DFT results

Within PBEsol+DMFT, orthorhombic titanium oxybromide (TiOBr) in Pmmn is found to have a largest lasting moment of a d shell in the paramagnet of 0.191 μB and a largest instantaneous moment of a d shell of 1.385 μB.
A neutral Ge interstitial in SnGeO2 in P4/nmm (32-atom cell) was studied in HSE06, where its calculated gap between filled and empty levels equals 0.000 eV.
Within PBEsol, CoPdZrSi2 in F222 is found to have a volume of 14.3 Å³ per atom.
The (100) surface of Y3Ni2Si2 in Immm (8.0 Å film) was studied in r2SCAN, where its work function equals 3.48 eV.
Substitutional Ag on the Cu site (site 1 of 5) in trigonal AuCu5Sn3Bi3 in P3m1 (substituted fraction x = 1/15) was studied in HSEsol, where its density of states within about 0.4 eV of the Fermi level equals 0.341 states/eV per atom.
Zn substituting for Co in Co4SnSb12 in Im-3 (1 in 8) was studied in r2SCAN, where its density of states within about 0.4 eV of the Fermi level equals 0.377 states/eV per atom.
A neutral Ta vacancy defect (site 1 of 3) in orthorhombic Ta5WMo6 in Immm (24-atom host supercell, chemical potentials taken from the elemental phases) was studied in HSE06 (remark: doubtful: it includes the strain energy of another functional's geometry), where its formation energy equals 5.28 eV.
monoclinic CaSb7Te6 in Pm (close dopant pair) was studied in LDA (remark: doubtful: it includes the strain energy of another functional's geometry), where its interaction energy of the pair (negative for attraction) equals 0.206 eV.
Substitutional Hg on the Zn site in tetragonal Cu2ZnI4 in P-42m (substituted fraction x = 1/4) was studied in HSE06, where its lattice constant a equals 6.152 Å, its lattice constant c equals 6.046 Å, its mean distance from the doped site to its 4 nearest neighbours equals 2.827 Å and its change in volume per atom equals 1.640 %.
A neutral Si vacancy defect (next to 2 Si, 4 Ta and 2 Ti) in monoclinic TiTa2VSi8 in C2 (36-atom host supercell, chemical potentials taken from the elemental phases) was studied in rev-vdW-DF2 (remark: doubtful: it includes the strain energy of another functional's geometry), where its formation energy equals -0.35 eV.
Within r²SCAN+rVV10, substitutional Ag on the Pd site in δ-Pd2Al3 (substituted fraction x = 1/18) is found to have a substitution energy of 1.86 eV.
Within PBEsol+SOC, monoclinic MnCoPt2Ni2 in P2/m is found to have a calculated band gap of 0.00 eV.
A neutral N interstitial in NbVB in I4/mmm (30-atom cell, from the pure elements) was studied in r2SCAN, where its formation energy equals 0.72 eV.
monoclinic Na4Zn2TiSnS2Se6 in Cm was studied in HSE06, where its mean distance from Sn to its 4 nearest neighbours equals 2.499 Å and its mean distance from Ti to its 4 nearest neighbours equals 2.357 Å.
Within N12, Sn3Si2 in Imm2 is found to have a density of states within about 0.4 eV of the Fermi level of 0.091 states/eV per atom.
tetragonal PdAuIn2 in P4/mmm was studied in r2SCAN, where its formation energy equals -0.33 eV per atom.